PBE+D3 gives In6PNAs4 (space group No. 25) (1 + 1 superlattice) a heat of formation of -0.14 eV/atom.

DFT-PBE predicts that Pb4GeCSn2 (space group No. 156) (1 + 1 superlattice) has a mean atomic volume of 33.1 Å³ per atom.

DFT-PBEsol gives PdAuSn4Bi4 (space group No. 5) (1 + 1 superlattice) a mean density of states in a window of roughly ±0.4 eV centred on EF of 0.465 states/eV per atom.

PBE+D3 gives a 2D slab of InSe (two layers, turned 180°, Se over Se) an ionisation energy of 5.74 eV.